First-principles data

Within r2SCAN+rVV10, SrYCuTe₃ [Pnma] is found to have a computed band gap of 0.85 eV.
mercury tungstate [C2/c] was studied in r2SCAN+rVV10, where its computed least direct gap equals 2.95 eV.
Nd5Pt2Bi [I4/mcm] was studied in DFT (r2SCAN), where its formation energy equals -0.97 eV/atom.
Within the study of a defect (r2SCAN+rVV10, against HSE06's band edges), a Pd interstitial defect (Pdᵢ) in Ag₂CdSiTeSe₃ [Cm] is found to have a defect's formation energy in mid-gap, under the growth that favours it of 1.09 eV and an interstitial's formation energy in mid-gap, from its element of 0.39 eV.